At the r²SCAN level, KCuPu₂S₄ (Cmcm, orthorhombic) shows a magnetic moment of 0.00 μB/atom.